Compound; Symmetry; Case; Functional; Result
orthorhombic BeHgO4Zn2; Pmn21, orthorhombic; -; a learned potential, on a structure that the potential relaxed and DFT didn't; "MLIP-relaxed volume (no DFT relaxation) 11.25 Å3/atom; E_f (MLIP energy and geometry, not DFT-relaxed) -1.726 eV per atom; ML-potential decomposition energy (negative if stable, structure relaxed by the potential and not by DFT) 75 meV atom⁻¹"
Pb2TiO4; P42/mbc; -; r²SCAN+U; ΔHf -2.2 eV per atom
orthorhombic Ge2Pt3; Ibam, orthorhombic; -; r²SCAN; ΔHf -0.4 eV per atom
trigonal Li24NiP4Zn7(0001) surface; P3m1, trigonal; nonmagnetic calculation; PBEsol; specific surface energy 0.7 J/m²
rhombohedral As2Ba6Ca2Te5; R-3m, rhombohedral; neutral Te vacancy defect; r²SCAN+rVV10; vacancy-induced change in total magnetic moment 1.01 μ_B
hexagonal F8K3Ta; P63mc, hexagonal; -; r²SCAN+rVV10; "volumetric mass density 4.22 g/cc; E_hull (compound itself excluded from the hull) -16 meV atom⁻¹; atomisation energy per atom 4.92 eV per atom"
tetragonal B3BrH12Na4; I-42m, tetragonal; -; HSE06; theoretical E_gap 7.3 eV
monoclinic AuBi9Nb4O36W4; Pm, monoclinic; -; r²SCAN; volume per atom 14 Å3/atom